Calculated properties

We ran HSE06-D3(BJ)//r2SCAN+rVV10 on the reaction O-H* + O-SiH2(NHtBu)* → (O)2SiH2* + tBuNH2 (later ligand exchange; following O-H* + SiH2(NHtBu)2 → O-SiH2(NHtBu)* + tBuNH2; the grafted Si is bonded to one O of the surface) on amorphous InGaZnO4 with 6.9 OH per nm² (1.16 nm² cell) (remark: not checked against measurements; may be largely strain; one patch of a glass that a learned potential made; other bonds change too) and found that its net reaction energy to the desorbed, separated products is 1.33 eV and its desorption energy of the gaseous product is 0.73 eV.

When the gas-phase reaction CH2CHOH → C2H2 + H2O is calculated with r2SCAN+rVV10//PBE0-D3(BJ) (remark: the same calculation in ωB97M-V missed its lab check on main-group barriers), the enthalpy of activation at 298 K for a single step is 323.6 kJ/mol.

We ran harmonic transition-state theory on r2SCAN+rVV10//rev-vdW-DF2 on decomposition of adsorbed Ir(C2H4)F5 to adsorbed IrF5 and adsorbed C2H4 on Al/Ir-terminated IrAl(110) (remark: the same calculation in rev-vdW-DF2 missed its lab check on barriers; only an estimate, as no saddle converged) and found that its log₁₀ of the forward rate constant kf (s⁻¹) at 200 °C is 10.2, its log₁₀ of the forward rate constant kf (s⁻¹) at 300 °C is 10.9, its log₁₀ of the forward rate constant kf (s⁻¹) at 400 °C is 11.5 and its base-10 logarithm of the per-site reverse rate constant in s⁻¹ at 300 °C and unit coverages is 0.6.

We ran ωB97M-V//r2SCAN+rVV10 on the reaction Mo(cht)(CO)3 → Mo(cht)(CO)2* + CO (Mo(cht)(CO)3 = tricarbonyl(cycloheptatriene)molybdenum) at a full inhibitor layer of acetic acid (bound by AcOH + OH* → C2H3O2* + H2O; 3.4 per nm²) on amorphous SiO2 with 4.1 OH/nm² (lateral cell area: 1.45 nm²) (remark: not checked against measurements; a spectator ligand has slipped on or left its metal; one patch of a glass that a learned potential made; the slab has a lower form) and found that its energy of the adsorbed products relative to the separated reactants is 1.31 eV.